| Compound | Space group | Functional | Result |
|---|---|---|---|
| KCeCl5 | C2/c | r2SCAN+rVV10 | hole effective mass along b 4.0 mₑ; mh at 4° to [100] 5.4 mₑ; m* of holes at 4° from the normal to (001) 22 mₑ |
| Ba2SrSi6O12N2 | P-3, No. 147 | r2SCAN | hole effective mass in the ab plane 4.0 mₑ; c-axis hole mass mh,c 3.1 mₑ |
| troilite (FeS) | P-62c | r2SCAN | hole effective mass in the ab plane 7.6 mₑ; c-axis hole mass mh,c 3.7 mₑ |
| Ba2YWO6 | R-3m, No. 166 | r2SCAN+U | hole effective mass in the ab plane 3.6 mₑ; c-axis hole mass mh,c 2.6 mₑ |
| Rb5P4 | C2/m, No. 12 | r2SCAN+rVV10 | mh at 3° to [001] 1.1 mₑ; hole effective mass along b 1.3 mₑ; hole mass 3° off the bc-plane normal 6.6 mₑ |
| K2AgPSe4 | Fddd, No. 70 | r2SCAN+rVV10 | mh* (∥ a) 0.69 mₑ; hole effective mass along b 2.0 mₑ; c-axis hole mass mh,c 3.0 mₑ |
| Rb3KMn2Cl8 | P-3m1 | r2SCAN+U+rVV10 | hole effective mass in the ab plane 5.9 mₑ |
| Na2Ga3Sb3 | Pnma, No. 62 | r2SCAN+rVV10 | mh* (∥ a) 0.21 mₑ; c-axis hole mass mh,c 0.29 mₑ; hole effective mass along b 0.70 mₑ |
| YB5O9 (yttrium pentaborate) | P21/c, No. 14 | r2SCAN | hole mass 15° off the bc-plane normal 5.0 mₑ; mh at 15° to [001] 8.9 mₑ; hole effective mass along b 9.1 mₑ |
| C3S2Cl4 | P21/c, No. 14 | r2SCAN+rVV10 | mh* (∥ a) 1.5 mₑ; hole effective mass along b 40 mₑ |
| C18H12ClN5 | P-1, No. 2 | r2SCAN+rVV10 | hole effective mass along a direction 14° from [111] 7.8 mₑ; hole effective mass along a direction 20° from [01−1] 14 mₑ; mh at 14° to [100] 19 mₑ |
| Cs3RbW2S8 | P-3m1 | r2SCAN+rVV10 | hole effective mass in the ab plane 2.6 mₑ; c-axis hole mass mh,c 9.3 mₑ |
| K3UI2Br6 | C2/m, No. 12 | r2SCAN+U | hole effective mass along b 7.5 mₑ; hole effective mass along a direction 24° from [10−1] 12 mₑ; hole effective mass along a direction 26° from [101] 18 mₑ |
| RaPdO3 | P63/mmc, No. 194 | r2SCAN | hole effective mass in the ab plane 3.6 mₑ; c-axis hole mass mh,c 2.1 mₑ |
| Tl2AgCaBr5 | Cmc21, No. 36 | r2SCAN+rVV10 | c-axis hole mass mh,c 1.6 mₑ; mh* (∥ a) 1.9 mₑ; hole effective mass along b 44 mₑ |
| NaPaBr4 | C2/m, No. 12 | r2SCAN+rVV10 | hole effective mass along b 1.5 mₑ |
| Mg3PuZr2N6 | C2/m, No. 12 | r2SCAN | hole effective mass along a direction 21° from [101] 0.78 mₑ; hole effective mass along b 1.4 mₑ; hole effective mass along a direction 20° from [10−1] 30 mₑ |
| Ca4NF5 | Immm, No. 71 | r2SCAN | mh* (∥ a) 1.2 mₑ; hole effective mass along b 12 mₑ |
| C13H16N2O2S | P-1, No. 2 | r2SCAN+rVV10 | hole effective mass along a direction 7° from [10−1] 7.1 mₑ; hole effective mass along a direction 14° from [101] 31 mₑ |
| C13H20Br2N4Ni | P-1, No. 2 | r2SCAN+rVV10 | hole effective mass along a direction 6° from [1−10] 6.2 mₑ; hole effective mass along a direction 9° from [110] 34 mₑ; m* of holes at 9° from the normal to (001) 49 mₑ |
| TaO2Cl (tantalum dioxychloride) | Cmcm, No. 63 | r2SCAN+rVV10 | mh* (∥ a) 1.0 mₑ; c-axis hole mass mh,c 6.8 mₑ; hole effective mass along b 12 mₑ |
| Rb6ZnS4 | P63mc, No. 186 | r2SCAN+rVV10 | hole effective mass in the ab plane 15 mₑ; c-axis hole mass mh,c 3.6 mₑ |
| Fr5BrF4 | C2/m, No. 12 | r2SCAN+rVV10 | hole effective mass along b 1.2 mₑ |
| AgRuTeO6 | P-31c, No. 163 | r2SCAN | hole effective mass in the ab plane 3.2 mₑ; c-axis hole mass mh,c 1.4 mₑ |
| NaMg2AlF8 | Cmmm | r2SCAN | hole effective mass along b 3.1 mₑ |
| Co3Si2O5(OH)4 | P31m, No. 157 | r2SCAN+U+rVV10 | hole effective mass in the ab plane 4.4 mₑ |
| CsNaOs2O8 | P-3m1, No. 164 | r2SCAN | hole effective mass in the ab plane 19 mₑ |
| Sr3PdGa10O20 | C2/m, No. 12 | r2SCAN | c-axis hole mass mh,c 1.3 mₑ |
| Er4OsBr4 | C2/c, No. 15 | r2SCAN+rVV10 | c-axis hole mass mh,c 0.60 mₑ |
| Rb2K3TlF6 | C2/m, No. 12 | r2SCAN | hole effective mass along b 2.1 mₑ; mh at 2° to [001] 20 mₑ |
| MnFe2I6Br2 | P-3, No. 147 | r2SCAN+U+rVV10 | hole effective mass in the ab plane 1.0 mₑ |
| Nd3Si2O8Cl | C2/c | r2SCAN | m* of holes at 19° from the normal to (001) 2.9 mₑ; hole effective mass along b 4.5 mₑ; mh at 19° to [100] 10 mₑ |